InBS3 (space group Cc)
functional: r2SCAN+rVV10
density: 3.93 g/cm³
energy above competing phases: 61 meV/atom
cohesive energy: 4.20 eV/atom